(21-31)-oriented Sc2Ni3Ir surface (space group R-3m, #166), no spin / r2SCAN meta-GGA / E_surf 2.13 J/m²
HgCdSbBr (space group Pmma, #51) / r²SCAN+rVV10 / mass density 6.25 g/cm³ / decomposition energy (negative if stable) 52 meV per atom / E_coh per atom 1.95 eV per atom
(221)-oriented L12 ScGa3 surface (space group Pm-3m, #221) / r2SCAN meta-GGA / E_surf 1.04 J/m²
InGa3N4 (space group Cm), Ag on Ga's site / the study of a defect (r²SCAN, against HSE06's band edges, with one trapped carrier's self-interaction removed) / ΔHf of the defect at EF = E_VBM + Eg/2 in its most favorable growth limit 4.53 eV / defect formation energy at mid-gap on the lowest-energy site under the most favorable growth conditions 4.53 eV
(011)-oriented BaIn2Te2S2 surface (space group Cccm, #66) / r²SCAN+rVV10 / E_surf 0.31 J/m²
(10-11)-oriented SrIr2O6 surface (space group P-31m, #162) / r2SCAN meta-GGA / E_surf 0.87 J/m²
Sc10In3Te3 (space group P-62m, #189) / r²SCAN+rVV10 / γ (most stable face and termination) 0.68 J/m² / work function of the most stable termination of the lowest-energy surface 3.37 eV
(101)-oriented Na2HgTe2 surface (space group Ibam, #72) / r²SCAN+rVV10 / EA (semi-local DFT) 4.07 eV / semilocal ionization energy 4.84 eV
Sr2ScIrO6 (space group C2/m) / r2SCAN meta-GGA / maximum on-site magnetic moment 0.84 μ_B / magnetic polarization J 0.18 T / magnitude of the spin polarisation of the Fermi-level density of states 100 % / ferromagnetic stabilization energy relative to the lowest competing magnetic order 27 meV per magnetic atom
(123)-oriented MgIn16Ge7Te32 surface (space group I-4, #82) / r2SCAN meta-GGA (remark: perhaps lowered by a distortion) / E_surf 0.24 J/m²
Cd4Te3S (space group Pmm2, #25) / the study of doping limits (r²SCAN+rVV10, against HSE06's band edges) / n-type dopability limit below the conduction-band minimum (CBM) -0.49 eV / p-type doping limit relative to the valence band maximum -0.22 eV / minimum of the electron and hole doping limits -0.49 eV
(211)-oriented LaMg4Ni2 surface (space group P4_2/mnm, #136) / RPBE / RPBE-calculated hydrogen adsorption energy ΔE_H* -0.56 eV / RPBE-calculated sulfur adsorption energy ΔE_S* -2.35 eV / ΔE_H* − ΔE_S* (RPBE) 1.79 eV
In2AlN3 (space group Cmc2_1, #36), H_i center / r2SCAN meta-GGA (remark: may include the filling of a band) / binding energy of a single interstitial H atom -1.46 eV
PuAgIn (space group P-6m2) / r2SCAN meta-GGA / mass density 11.13 g/cm³ / decomposition energy (negative if stable) -21 meV per atom / E_coh per atom 3.17 eV per atom / density of states at the Fermi level 0.55 per eV per atom
(10-10)-oriented TiNb2O6 surface (space group P321, #150) / r2SCAN meta-GGA / E_surf 1.10 J/m²
(117)-oriented Fe4Ni surface (space group Fmmm, #69) / r2SCAN meta-GGA / E_vac − EF 4.65 eV
MoCrP2 (space group Pmn2_1, #31) / r2SCAN meta-GGA / incompressibility 120 GPa
(110)-oriented alpha-Ga surface / r2SCAN meta-GGA / E_surf 0.73 J/m² [expt.: Ga (Cmce): mean surface energy = 0.77 J/m² (293 K)]
Ba3Ga2O6 (space group Ccce, #68) / r2SCAN meta-GGA / net magnetization 0.00 μB/atom
C14 NbMn2 / r2SCAN meta-GGA / rigidity modulus 100 GPa / Young's modulus E 232 GPa
Rb2NiO2 (space group I4/mmm, #139) / r²SCAN+U / E_f -1.25 eV per atom
Ca6MnN5 (space group P63/mcm) / HSE06 hybrid DFT / calculated minimum vertical gap between the valence and conduction bands 2.37 eV
(20-1)-oriented Pb8Sn7RuTe16 surface (space group Cm, #8) / r²SCAN+rVV10 / E_surf 0.35 J/m²
Sr2ZnAl (space group Amm2, #38) / r2SCAN meta-GGA / net magnetization 0.00 μB/atom